Cd2HgTe3 (Cmc21), (100) face, 13.8 Å film
functional: r2SCAN
E_vac − E_CBM: 4.05 eV

AgAsFeO4 (I-4)
functional: HSE06
net magnetic moment μ: 0.57 Bohr magnetons per atom